Simulation summary

| formula | space group | case | theory | remark | result |
|---|---|---|---|---|---|
| Mg2Zn5O7 | Imm2 | Hg substituting for Zn (site 1 of 3), 1 in 10 | GGA-PBEsol | - | substitution energy 2.72 eV |
| orthorhombic Cd2ZnSSe2 | Cmc2_1 | copper dopant on a zinc site (Cu_Zn), 1 in 6 | HSE | - | calculated widest gap near the Fermi level 1.086 eV; calculated gap between filled and empty levels 0.564 eV; net spin moment of the cell 1 μB; largest spin moment on one atom 0.457 μB |
| Ba3ScHf2O9 | P-3m1 | Zr substituting for Hf, 1 in 4 | r²SCAN | - | substitution energy 0.28 eV |
| rhombohedral Mg2GdNi9 | R-3m | neutral missing nickel atom (v_Ni) (site 3 of 3), 36-atom cell, from the pure elements | r²SCAN | doubtful: it includes the strain energy of another functional's geometry | formation energy 1.54 eV |
| tetragonal Pd2AuGa2 | P4/mbm | - | rev-vdW-DF2 | - | density of states within about 0.4 eV of the Fermi level 0.308 states/eV per atom |
| monoclinic Cu2ZnSiSTe3 | Cm | - | r²SCAN | - | lattice constant a 8.149 Å; lattice constant b 8.242 Å; lattice constant c 7.005 Å |
| hexagonal WRuB4 | P-6m2 | molybdenum dopant on a tungsten site (Mo_W), 1 in 4 | mBEEF | - | density of states within about 0.4 eV of the Fermi level 0.297 states/eV per atom |
| orthorhombic La2GaAl4Si | Amm2 | - | HSE12s | - | volume 21.5 Å³ per atom |
| monoclinic La2MnNiO6(010) surface | P2_1/c | 5.4 Å film | GGA-PBEsol | - | electron affinity 4.72 eV |
| Te2As2Se | - | scandium dopant on a tellurium site (Sc_Te) in a sheet, 1 in 24 | HISS | doubtful: the cells may differ in a second way, such as a distortion that only some of them made, so their differences needn't come from the stated change | calculated widest gap near the Fermi level 1.237 eV |
| Na2Li2SrP2 | R-3m | Ni substituting for Li, 1 in 14 | GGA-PBEsol | - | calculated widest gap near the Fermi level 0.392 eV; calculated gap between filled and empty levels 0.000 eV |
| hexagonal ordered GaSe0.5S0.5 | P-6m2 | mercury dopant on a gallium site (Hg_Ga) (site 2 of 4), 1 in 24 | HSE06+D3(BJ) | doubtful: the moment doesn't fit the electron count, so bands are partly filled on this k-mesh | calculated widest gap near the Fermi level 1.283 eV; calculated gap between filled and empty levels 0.000 eV; net spin moment of the cell 0.500 μB; largest spin moment on one atom 0.061 μB |